First-principles data

r2SCAN+rVV10 run on KNi2In9 (space group P6/mmm, no. 191) finished: bulk modulus K = 54 GPa
r2SCAN with independent particles and HSE06's gap, at long wavelengths run on CoGa2O4 (space group Fd-3m, no. 227), gap: HSE06, wavelength: 589, thickness: 500 finished: zero-frequency IPA refractive index n(0) = 1.90, zero-frequency birefringence at the independent-particle level = 0.001 [experimental value: refractive index 1.98 (spinel, single crystal, at 800 nm, ellipsometry)]
r2SCAN+rVV10 run on TiTaMo (space group C2/m, no. 12) finished: modulus of rigidity = 75 GPa, Young's modulus E = 200 GPa
r2SCAN run on Hf4CN3 (space group R-3m, no. 166), aluminum interstitial (remark: with one N atom pushed out of its site, with the framework broken) finished: Eb of one added Al atom = -7.95 eV
r2SCAN run on (0001) Sr5Al9 surface (space group R-3m, no. 166) finished: surface energy per unit area = 0.62 J/m2
PBEsol run on Nb3B2 (space group P4/mbm), interstitial N finished: Eb of one added N atom = 0.32 eV, V(host + one N atom) − V(host) = 7.8 Å^3, change in total magnetization of the cell upon insertion of one N atom = 0.00 μB
r2SCAN+rVV10 run on CuCdIn4 (space group I422) finished: modulus of rigidity = 18 GPa, Young's modulus E = 49 GPa
r2SCAN run on L11 PdPt (space group R-3m, no. 166) (remark: the magnetic order is undecided) finished: site magnetic moment (max.) = 0.25 μB, saturation magnetisation μ_0M_s = 0.17 T, abs(P(EF)) = 23 %, energetic preference for ferromagnetism over the lowest-lying alternative ordering = 0.0 meV per magnetic atom
HSE06 run on Ba4ZrN4 (space group P-1, no. 2) finished: calculated band-gap energy = 1.81 eV
r2SCAN run on SrAu4Cd2 (space group I4/mmm), (110) surface finished: surface energy per unit area = 0.76 J/m2
HSE06 run on Ra4In6O13 (space group Iba2, no. 45) finished: calculated smallest valence-to-conduction band separation at the same k-point = 1.71 eV, crystallographic density Dx = 7.96 g/cm3, E_compound − E_competing phases = 34 meV per atom
r2SCAN+rVV10 run on Ta3O6N (space group Cm, no. 8) finished: lowest hole effective mass in any crystal direction = 10.02 m0, energy separation between the highest and second-highest valence bands at the VBM k-point = 0.21 eV